crystal & symmetry & theory & remark & density of electronic states g(E) within roughly 0.2 eV on either side of the Fermi level [states/eV per atom] \\
\hline
Ag5CdSr & I-4m2 & r2SCAN & doubtful & 0.387 \\